Computed values

* In2S3 (C2/m), +2% biaxial strain in the (001) plane: DFT-HSE06 theoretical minimum direct energy gap 1.860 eV [expt.: unstrained In2S3 (β, I41/amd): smallest direct gap 2.03 eV (300 K, optical)]